- Hf2Zr2S5Se3 in No. 6, S_Se⁰ (site 3 of 3), simulation box of 24 atoms: rVV10 calculated largest eigenvalue gap in the neighborhood of the Fermi level 0.482 eV, calculated E_gap (HOMO-LUMO) 0.482 eV
- BiGaO3 in Pmc21, (010) surface, 11.8 Å film: PBEsol electron affinity 3.78 eV
- Pt5Cu3 in No. 166, Pd_Pt (site 2 of 3), doped with 5% palladium: r2SCAN cell length a 5.442 Å, cell length c 13.14 Å, ⟨d⟩ from the doped site to its 12 NNs 2.707 Å, ΔV/V (per-atom volumes) -0.111 %
- Cs2PdSb2 in No. 15, Pt_Pd, 1 in every 6 substituted: LAK calculated largest eigenvalue gap in the neighborhood of the Fermi level 0.968 eV, calculated E_gap (HOMO-LUMO) 0.968 eV
- NiSbO2 in C2221, (010) surface, 8.4 Å film: PBEsol N(E) within ~0.2 eV of EF 0.351 states/eV per atom, degree of spin polarisation around EF -36.66 %, highest spin magnetic moment among all atomic sites 0.877 μB
- Ti2Ge in No. 140, (101) slab, 3.9 Å slab: HSE06 work function Φ 3.85 eV
- MnFeSi2 in No. 225, Cu_Mn, 1 in every 8 substituted: r2SCAN N(E) within ~0.4 eV of EF 0.555 states/eV per atom
- Ca6YSe8 in No. 139: r2SCAN cell length a 8.364 Å, cell length c 11.83 Å
- Sr3Ca4Zn in No. 123, (110) slab, 13.7 Å slab: HSE06 (remark: doubtful: it includes the strain energy of another functional's geometry) E_surf 0.38 J/m2
- Zr2ZnN in No. 166, Sn_Zr, 1 in every 14 substituted: r2SCAN+rVV10 N(E) within ~0.4 eV of EF 0.439 states/eV per atom
- Ta3V2C5 in C2/m, (100) surface, 13.3 Å film: PET-OMAD-S (machine-learned potential) E_surf 3.52 J/m2
- Hf5MoRu4 in No. 123, (101) slab, 9.5 Å slab: r2SCAN E_surf 2.90 J/m2
- Pd3AgCuAu3In4 in No. 156: AM05 (remark: doubtful: it includes the strain energy of another functional's geometry) formation energy from the elements -0.24 eV atom⁻¹
- Cs2TlAs in No. 11: PET-OMat-S (machine-learned potential) min. optical phonon freq. at Γ (imag. as negative) 28.84 cm-1
- YNbSi in P4/nmm, (100) surface, 7.9 Å film: LDA work function Φ 3.21 eV
- TaTi3P4 in No. 5: PBEsol mean atomic volume 15.2 Å^3/atom
- K2LaO6At in No. 225, (110) slab, 9.2 Å slab: HSE06 IP 6.55 eV
- BaSr8Ca4 in No. 87, (100) slab, 14.8 Å slab: r2SCAN work function Φ 2.59 eV
- In2VO5 in No. 63: MVS magnetization M 0.12 μB/atom
- Eu2O2S in P-3m1, (11-20) surface, 7.7 Å film: HSE06 (remark: doubtful: differences from other cells or methods may come from unequal k-meshes, smearings or other settings) highest spin magnetic moment among all atomic sites 5.964 μB
- SrSbO2Cl in No. 11, (110) slab, 10.5 Å slab: PBEsol E_surf 0.38 J/m2
- Rb2PdP2 in No. 63, (100) slab, 6.5 Å slab: MACE-MPA-0 (machine-learned potential) E_surf 0.16 J/m2
- BiInTeS2 in No. 6: rVV10 incompressibility 34 GPa
- ZnTiF6 in P-31c: PBEsol cell length a 5.023 Å, cell length c 9.220 Å